DFT results

crystal	case	theory	remark	nuclear quadrupole coupling constant C_Q of ⁷¹Ga [MHz]	asymmetry parameter of the nuclear quadrupole interaction
amorphous InGaZnO4	Ga atom (with a share of the trapped electrons; neighbours O at 1.88, 1.90, 2.05 and 2.16 Å; nearest metal Zn at 2.91 Å; 1.86 Å from the defect) at an O vacancy (charge 0; the missing O was bonded to 1 In, 1 Ga and 1 Zn; nearest metals Zn at 1.6 Å, Ga at 1.9 Å, In at 1.9 Å, Ga at 2.6 Å and Ga at 3.0 Å)	LAK on r2SCAN geometries	such values missed their lab check; a learned potential made the glass	-17.6	0.13